Simulation summary

Within r²SCAN+U, Ba3V2O7 (112) (I4/mmm, no. 139) (top layer BaO, then 2 O, from the bulk band edges) is found to have an electron affinity χ of 2.95 eV.

Ca2FeO3Cl (102) (P4/nmm, no. 129) (top layer O, then Fe, Ca, O and O, from the bulk band edges) was studied in HSE06 hybrid DFT, where its electron affinity χ equals 1.53 eV.

CaLaPS (11-20) (R3m, no. 160) (top layer CaLaPS, then CaLaPS, from the bulk band edges) was studied in r²SCAN+rVV10, where its electron affinity χ equals 3.18 eV.

Within r2SCAN meta-GGA, LiSr2ReN4 (10-2) (P21/m, no. 11) (top layer SrN (out of Sr2N), then Sr (out of Sr2N) and N, from the bulk band edges) is found to have an electron affinity χ of 0.80 eV.

Within r2SCAN meta-GGA, BaSrAg2Se2F2 (100) (P4mm, no. 99) (top layer BaAgSeF, then SrAgSeF, from the bulk band edges) is found to have an electron affinity χ of 2.29 eV.

The (110) surface of KNaGeO3 (Pna21) (ending in Na over KO, from the bulk band edges) was studied in r2SCAN meta-GGA, where its electron affinity χ equals 0.88 eV.

Within r²SCAN+rVV10, HgCd3Te4 (001) (P-4m2, no. 115) (top layer half a layer of Hg, then Te, from the bulk band edges) is found to have an electron affinity χ of 4.51 eV.

Ba7Fe(BO3)6 (100) (P-1, no. 2) (top layer B, then O, from the bulk band edges) was studied in HSE06 hybrid DFT, where its electron affinity χ equals 4.30 eV.

NbS3-I (10-2) (top layer S, then half a layer of S, S, S, half a layer of Nb, S, S, S, half a layer of S and S, from the bulk band edges) was studied in r²SCAN+rVV10, where its electron affinity χ equals 4.36 eV.

ZnAl2S4 (110) (I-4, no. 82) (top layer half a layer of AlS2, then ZnAlS2, from the bulk band edges) was studied in r2SCAN meta-GGA, where its electron affinity χ equals 3.86 eV.

Within r2SCAN meta-GGA, ZnInPS (11-20) (R3m, no. 160) (top layer ZnInPS, then ZnInPS, from the bulk band edges) is found to have an electron affinity χ of 4.18 eV.

Within r2SCAN meta-GGA, Sc2(HPO3)3 (10-10) (P63/m, no. 176) (top layer H, then P, from the bulk band edges) is found to have an electron affinity χ of 2.20 eV.

Within r²SCAN+U, the (100) surface of K4Fe2O5 (P21/c) (ending in K over O, from the bulk band edges) is found to have an electron affinity χ of 0.24 eV.

The (101) face of gugiaite (Ca2BeSi2O7) (top layer O, then Ca, 2 O, Si and BeO, from the bulk band edges) was studied in HSE06 hybrid DFT, where its electron affinity χ equals 0.76 eV.

Within r2SCAN meta-GGA, SnB4S7 (100) (Pmn21, no. 31) (top layer BS2, then S, from the bulk band edges) is found to have an electron affinity χ of 3.40 eV.

olivine-type Na2ZnCl4 (010) (top layer half a layer of Na, then Cl, from the bulk band edges) was studied in r2SCAN meta-GGA, where its electron affinity χ equals 1.98 eV.

The (2-1-14) surface of CoSnTeO6 (P-31c) (ending in half a plane of O over half a plane of O and O, from the bulk band edges) was studied in r²SCAN+U, where its electron affinity χ equals 5.63 eV.

TbFeO3 (100) (Pnma, no. 62) (top layer 2 O, then Tb, from the bulk band edges) was studied in HSE06 hybrid DFT (remark: 4f levels left out), where its electron affinity χ equals 3.22 eV.

C16H12N2O5Pb (021) (C2/c, no. 15) (top layer H (out of PbOH2), then H (out of CH), CH (out of C2H4), C (out of C2O), half a layer of C, CH, H, CO (out of C2O), CH3 (out of C2H4), C, CH, C (out of CH), C2N, PbOH (out of PbOH2) and N, from the bulk band edges) was studied in r²SCAN+rVV10, where its electron affinity χ equals 2.65 eV.

ordered inverse spinel Mg2TiO4 (100) (top layer half a layer of O, then 2 Mg, from the bulk band edges) was studied in HSE06 hybrid DFT, where its electron affinity χ equals 1.45 eV.

The (100) surface of Cd4TeSe3 (Pmm2) (ending in Cd2TeSe over Cd2Se2, from the bulk band edges) was studied in HSE06 hybrid DFT, where its electron affinity χ equals 4.69 eV.

Bi14Mo5O36 (100) (C2, no. 5) (top layer O, then Bi, from the bulk band edges) was studied in HSE06 hybrid DFT, where its electron affinity χ equals 3.25 eV.

Within r²SCAN+rVV10, antifluorite Rb2O (331) (top layer Rb, then O, from the bulk band edges) is found to have an electron affinity χ of 0.30 eV.

triclinic CuWO4 (001) (top layer O, then CuO, from the bulk band edges) was studied in r2SCAN meta-GGA, where its electron affinity χ equals 5.64 eV.